GaN, (Cd_Ga–Mn_Ga) defect complex, charge -1, spin 2, about Cs symmetry, nucleus: N with 1 Mn at 1.87 Å, 2 Ga at 1.90 Å and 1 Cd at 2.22 Å, 1.87 Å from the atom with the most spin by PBEsol on HSE06 geometries → isotropic ¹⁴N hyperfine coupling a 0.07 MHz, axial ¹⁴N hyperfine coupling b (A∥ = a + 2b) -1.34 MHz, net spin on the atom (in its Voronoi cell) 0.030 electrons
MgO, (B_Mg–N_O) defect complex, charge -1, spin 1/2, about Cs symmetry, nucleus: N with 1 B at 1.42 Å and 5 Mg at 2.09 to 2.21 Å, part of the defect, 1.42 Å from the atom with the most spin by DD-PBE0 on HSE06 geometries (remark: this charge is never the stable one) → isotropic ¹⁴N hyperfine coupling a 22.8 MHz, axial ¹⁴N hyperfine coupling b (A∥ = a + 2b) 3.27 MHz, quadrupole coupling eQVzz/h of ¹⁴N -1.03 MHz, net spin on the atom (in its Voronoi cell) 0.046 electrons
BN (F-43m), Ni_B defect, charge 0, spin 3/2, about Td symmetry, nucleus: N with 3 B at 1.53 Å and 1 Ni at 1.79 Å, 1.79 Å from the atom with the most spin, mean of 4 alike by DD-PBE0 on HSE06 geometries → isotropic ¹⁴N hyperfine coupling a 5.74 MHz, axial ¹⁴N hyperfine coupling b (A∥ = a + 2b) 3.91 MHz, quadrupole coupling eQVzz/h of ¹⁴N -0.58 MHz, net spin on the atom (in its Voronoi cell) 0.219 electrons
AlN, (Ca_Al–S_N) defect complex, charge +1, spin 1/2, about Cs symmetry, nucleus: N with 3 Al at 1.89 to 1.97 Å and 1 Ca at 2.18 Å, with the most spin by DD-PBE0 on HSE06 geometries → isotropic ¹⁴N hyperfine coupling a 24.2 MHz, axial ¹⁴N hyperfine coupling b (A∥ = a + 2b) 35.3 MHz, quadrupole coupling eQVzz/h of ¹⁴N 4.80 MHz, net spin on the atom (in its Voronoi cell) 0.737 electrons
Si2N2O (Cmc21), Mn on Si's site, charge +1, spin 1, about C1 symmetry, nucleus: N with 1 Mn at 1.75 Å and 2 Si at 1.75 to 1.77 Å, 1.75 Å from the atom with the most spin by DD-PBE0 on HSE06 geometries → isotropic ¹⁴N hyperfine coupling a -6.28 MHz, axial ¹⁴N hyperfine coupling b (A∥ = a + 2b) -1.69 MHz, quadrupole coupling eQVzz/h of ¹⁴N 1.78 MHz, net spin on the atom (in its Voronoi cell) -0.042 electrons
beta-Si3N4 (P6_3/m), (Ge_Si–P_Si) defect complex, charge 0, spin 1/2, about C1 symmetry, nucleus: N with 1 P at 1.57 Å, 1 Si at 1.72 Å and 1 Ge at 2.02 Å, 2.02 Å from the atom with the most spin by PBEsol on HSE06 geometries (remark: this charge is never the stable one) → isotropic ¹⁴N hyperfine coupling a 107 MHz, axial ¹⁴N hyperfine coupling b (A∥ = a + 2b) 4.90 MHz, quadrupole coupling eQVzz/h of ¹⁴N -2.33 MHz, net spin on the atom (in its Voronoi cell) 0.145 electrons
tetragonal rutile SnO2, (N_O–Zn_Sn) defect complex, charge -2, spin 1/2, about C2v symmetry, nucleus: N with 1 Zn at 2.06 Å and 2 Sn at 2.08 Å, part of the defect and with the most spin by DD-PBE0 on HSE06 geometries → isotropic ¹⁴N hyperfine coupling a 26.6 MHz, axial ¹⁴N hyperfine coupling b (A∥ = a + 2b) 41.2 MHz, quadrupole coupling eQVzz/h of ¹⁴N 4.28 MHz, net spin on the atom (in its Voronoi cell) 0.942 electrons